Compound; System; Functional; Remark; Result
slab model of the orthorhombic Pbcn ZrO2 (100) surface (free-standing, 6 cation layers); Miller indices referred to a 5.0 × 5.6 × 5.2 Å cell, 1 HF adsorbed per 29 Å² surface cell on each side; r2SCAN+rVV10; "not checked against measurements; the Pbcn crystal isn't quite a minimum; the bare film is only metastable"; adsorption energy per HF relative to the bare film (negative if favorable) -2.914 eV
a free-standing (011) film of 8 cation layers cut from polar orthorhombic (Pca21) Hf0.5Zr0.5O2; polar axis c, Hf and Zr in alternate planes, with 3 × (O added as a peroxide) on each face per 37 Å² cell; r2SCAN on r2SCAN+rVV10 geometries; "not checked against measurements; includes the effect of the field from its faces' net charge; the bare film is only metastable"; ΔE per O added as peroxide (from bare film + O2, ΔE < 0 favourable) 0.466 eV